With transition-state theory on PBEsol, we obtain for a single Bi adatom at an A step (with a square microfacet) of Hf(0001) (remark: the same calculation in r2SCAN+rVV10 missed its lab check on barriers; the prefactor is assumed, and may be tenfold off) a rate per path of descending the step by exchange (25 °C) of 470000 s⁻¹, a rate per path of descending the step by exchange (100 °C) of 8.7e+06 s⁻¹, a rate per path of descending the step by exchange (250 °C) of 2.4e+08 s⁻¹ and a rate per path of descending the step by exchange (400 °C) of 1.5e+09 s⁻¹.